First-principles data

cubic Fr2KAlCl6 (Fm-3m), (110) slab, 7.5 Å film / DFT (r2SCAN) / CBM depth below vacuum 1.7 eV
HfPtSe2Te2, neutral V_Hf defect in a sheet, 36-atom cell, from the pure elements / DFT (LDA) (remark: doubtful: it includes the strain energy of another functional's geometry) / formation energy E_f 5.1 eV
tetragonal Mg2LaSnGe (I4mm), (100) slab, 6.6 Å film / hybrid DFT (HSE06) (remark: doubtful: it includes the strain energy of another functional's geometry) / surface energy per unit area 1.1 J/m2
orthorhombic Hf3TiIn (Cmcm), (110) slab, 8.1 Å film / DFT-PBEsol / theoretical E_gap 0.0 eV